Computed values

Hf₆CoSb₂ (P6̄2m)
functional: the Boltzmann equation for a metal (r2SCAN, scaled by Ziman's formula, with PBEsol's spin-orbit correction)
r2SCAN Ziman electron-phonon resistivity at 77 K, SOC-corrected where applicable: 11.94 micro-ohm cm

IrB₃ (P6₃/mmc)
functional: the Boltzmann equation for a metal (r2SCAN, scaled by Ziman's formula, with PBEsol's spin-orbit correction)
r2SCAN Ziman electron-phonon resistivity at 77 K, SOC-corrected where applicable: 5.45 micro-ohm cm

LaIrSi₃ (I4mm)
functional: the Boltzmann equation for a metal (r2SCAN, scaled by Ziman's formula, with PBEsol's spin-orbit correction)
r2SCAN Ziman electron-phonon resistivity at 77 K, SOC-corrected where applicable: 3.18 micro-ohm cm

Y₃ThBi₄ (Cmmm)
functional: the Boltzmann equation for a metal (r2SCAN, scaled by Ziman's formula, with PBEsol's spin-orbit correction)
r2SCAN Ziman electron-phonon resistivity at 77 K, SOC-corrected where applicable: 5.10 micro-ohm cm

Sc2ZrOs2Cd (P4/mmm)
functional: the Boltzmann equation for a metal (r2SCAN, scaled by Ziman's formula, with PBEsol's spin-orbit correction)
r2SCAN Ziman electron-phonon resistivity at 77 K, SOC-corrected where applicable: 2.74 micro-ohm cm

Ta₄NiGa (P4/mcc)
functional: the Boltzmann equation for a metal (r2SCAN, scaled by Ziman's formula, with PBEsol's spin-orbit correction)
r2SCAN Ziman electron-phonon resistivity at 77 K, SOC-corrected where applicable: 12.86 micro-ohm cm

HfTiSb (I4/mmm), spin-orbit: if heavy
functional: the Boltzmann equation for a metal (r2SCAN, scaled by Ziman's formula, with PBEsol's spin-orbit correction)
r2SCAN Ziman electron-phonon resistivity at 77 K, SOC-corrected where applicable: 4.44 micro-ohm cm

HfZrC2 (R-3m), spin-orbit: if heavy
functional: the Boltzmann equation for a metal (r2SCAN, scaled by Ziman's formula, with PBEsol's spin-orbit correction)
r2SCAN Ziman electron-phonon resistivity at 77 K, SOC-corrected where applicable: 0.96 micro-ohm cm

Sc2GaSn3 (Amm2), spin-orbit: if heavy
functional: the Boltzmann equation for a metal (r2SCAN, scaled by Ziman's formula, with PBEsol's spin-orbit correction)
r2SCAN Ziman electron-phonon resistivity at 77 K, SOC-corrected where applicable: 4.72 micro-ohm cm

LaHfPd₆ (Fm3̄m), spin-orbit: if heavy
functional: the Boltzmann equation for a metal (r2SCAN, scaled by Ziman's formula, with PBEsol's spin-orbit correction)
r2SCAN Ziman electron-phonon resistivity at 77 K, SOC-corrected where applicable: 1.14 micro-ohm cm

Zr₆Tc₅Au (Immm)
functional: the Boltzmann equation for a metal (r2SCAN, scaled by Ziman's formula, with PBEsol's spin-orbit correction)
r2SCAN Ziman electron-phonon resistivity at 77 K, SOC-corrected where applicable: 2.23 micro-ohm cm

Y₆Mg₅Sn (Cmmm)
functional: the Boltzmann equation for a metal (r2SCAN, scaled by Ziman's formula, with PBEsol's spin-orbit correction)
r2SCAN Ziman electron-phonon resistivity at 77 K, SOC-corrected where applicable: 10.10 micro-ohm cm

Hf4TiC5 (R-3m), spin-orbit: if heavy
functional: the Boltzmann equation for a metal (r2SCAN, scaled by Ziman's formula, with PBEsol's spin-orbit correction)
r2SCAN Ziman electron-phonon resistivity at 77 K, SOC-corrected where applicable: 1.08 micro-ohm cm

Hf₃BN₂ (Immm)
functional: the Boltzmann equation for a metal (r2SCAN, scaled by Ziman's formula, with PBEsol's spin-orbit correction)
r2SCAN Ziman electron-phonon resistivity at 77 K, SOC-corrected where applicable: 1.70 micro-ohm cm

Ni₅SnAs₂ (Immm)
functional: the Boltzmann equation for a metal (r2SCAN, scaled by Ziman's formula, with PBEsol's spin-orbit correction)
r2SCAN Ziman electron-phonon resistivity at 77 K, SOC-corrected where applicable: 5.05 micro-ohm cm

Ta₄GaC₂ (Cmcm)
functional: the Boltzmann equation for a metal (r2SCAN, scaled by Ziman's formula, with PBEsol's spin-orbit correction)
r2SCAN Ziman electron-phonon resistivity at 77 K, SOC-corrected where applicable: 7.90 micro-ohm cm

Zr₄Os (I4/m)
functional: the Boltzmann equation for a metal (r2SCAN, scaled by Ziman's formula, with PBEsol's spin-orbit correction)
r2SCAN Ziman electron-phonon resistivity at 77 K, SOC-corrected where applicable: 9.80 micro-ohm cm

scandium monotelluride (P6₃/mmc)
functional: the Boltzmann equation for a metal (r2SCAN, scaled by Ziman's formula, with PBEsol's spin-orbit correction)
r2SCAN Ziman electron-phonon resistivity at 77 K, SOC-corrected where applicable: 14.51 micro-ohm cm

CdPb₂As₂ (R3̄m)
functional: the Boltzmann equation for a metal (r2SCAN, scaled by Ziman's formula, with PBEsol's spin-orbit correction)
r2SCAN Ziman electron-phonon resistivity at 77 K, SOC-corrected where applicable: 19.52 micro-ohm cm

HfTa₃C₄ (Pm3̄m)
functional: the Boltzmann equation for a metal (r2SCAN, scaled by Ziman's formula, with PBEsol's spin-orbit correction)
r2SCAN Ziman electron-phonon resistivity at 77 K, SOC-corrected where applicable: 3.50 micro-ohm cm

NiIr₂ (Immm)
functional: the Boltzmann equation for a metal (r2SCAN, scaled by Ziman's formula, with PBEsol's spin-orbit correction)
r2SCAN Ziman electron-phonon resistivity at 77 K, SOC-corrected where applicable: 1.95 micro-ohm cm

Sr₄Pd₃Hg (Pmm2)
functional: the Boltzmann equation for a metal (r2SCAN, scaled by Ziman's formula, with PBEsol's spin-orbit correction)
r2SCAN Ziman electron-phonon resistivity at 77 K, SOC-corrected where applicable: 5.94 micro-ohm cm

Hf₂PdSb₃ (P4̄m2)
functional: the Boltzmann equation for a metal (r2SCAN, scaled by Ziman's formula, with PBEsol's spin-orbit correction)
r2SCAN Ziman electron-phonon resistivity at 77 K, SOC-corrected where applicable: 8.73 micro-ohm cm

NbPtSi (Pnma)
functional: the Boltzmann equation for a metal (r2SCAN, scaled by Ziman's formula, with PBEsol's spin-orbit correction)
r2SCAN Ziman electron-phonon resistivity at 77 K, SOC-corrected where applicable: 22.79 micro-ohm cm